First-principles data

MoN2Zr (space group No. 62) by DFT-HSE06 → computed band gap 0.00 eV
Pd5Ti3 (space group No. 123), Hf-on-Pd substitution (next to 9 Pd and 5 Ti), substitution level 1/20 by HISS → density of states within about 0.4 eV of the Fermi level 0.456 states/eV per atom
AgCl6CoRb2 (space group No. 225), neutral missing Ag atom, calculated in a cell of 40 atoms by DFT-PBEsol → largest spin moment on one atom 0.256 μB
Sr3GeO (space group Imma) by DFT-HSE06 → hole mass (harmonic mean over directions) 0.118 m_e
Mo2S3Te (space group No. 10), neutral H interstitial, 24-atom simulation cell, with respect to the elemental phases by HSE06+D3(BJ) (remark: doubtful: it includes the strain energy of another functional's geometry) → formation energy 1.43 eV
AuGaZr (space group No. 216) by r2SCAN+SOC → electron effective mass 0.48 electron masses
SnGeSe4 (space group C2/c) by MACE-MPA-0+D3(BJ) (machine-learned potential) → volume 23.6 Å³ per atom
CaNa2O7P2 (space group No. 2), neutral missing Na atom (4-fold site), calculated in a cell of 48 atoms by HISS → computed widest gap near the Fermi level 7.345 eV, computed gap between filled and empty levels 0.023 eV, net spin moment of the cell 1 μB, largest spin moment on one atom 0.233 μB
Cd3S5Zn2 (space group No. 44) by HSE12s → computed band gap 2.53 eV
AuBiMgTe3 (space group No. 11) by DFT-PBEsol → density of states within about 0.4 eV of the Fermi level 0.232 states/eV per atom
LiCaSn (space group P-6m2), (11-20) surface, 7.3 Å film by DFT-HSE06 → computed band gap 0.00 eV
NaSO2Br (space group P21/m), (010) surface, 11.0 Å film by DFT-r2SCAN → ionization energy 6.69 eV
VO2 (space group Cmcm), (110) surface, 14.0 Å film by WC → density of states within about 0.2 eV of the Fermi level 0.536 states/eV per atom, spin polarisation near the Fermi level 99.99 %, largest spin moment on one atom 1.623 μB
MgHgI2, (11-20) film, about 8 Å thick (on the ordered crystal's own axes), with Cl for the outermost I by rMS-RPBEl → electron affinity 2.64 eV
CVZr2 (11-20) surface (space group No. 194), 6.4 Å thick layer by PET-OMat-S (machine-learned potential) → surface energy 1.48 J/m²
FrPo2Y (space group No. 194), I-on-Po substitution, 6.25% I-doped by DFT-r2SCAN → computed widest gap near the Fermi level 1.312 eV, computed gap between filled and empty levels 0.000 eV
Au7Cu2 (space group P-62m), (10-10) surface, 6.7 Å film by r2SCAN+D3(BJ) → computed band gap 0.00 eV
Hf4MoPd3 (110) surface (space group No. 123), 4.6 Å thick layer by DFT-r2SCAN → computed band gap 0.00 eV
Na2O2Sr (space group No. 164), Y-on-Sr substitution, substitution level 1/6 by PET-OMat-S (machine-learned potential) → substitution energy -0.79 eV
Hf3Ge2 (space group P4/mbm) by r2SCAN+D3(BJ)-ATM → density of states within about 0.4 eV of the Fermi level 0.604 states/eV per atom
CdHg2Te3 (space group Cmc21) by DFT-PBEsol → computed band gap 0.00 eV
Mg5PdRh4 (space group No. 123) by DFT-r2SCAN → volume 14.9 Å³ per atom
B11 TiAg (space group P4/nmm), W substituting for Ti, 1 in 16 by DFT-PBEsol → substitution energy 1.13 eV
Mg3MoO6 (space group R3) by vdW-DF2 → computed widest gap near the Fermi level 2.385 eV, computed gap between filled and empty levels 2.385 eV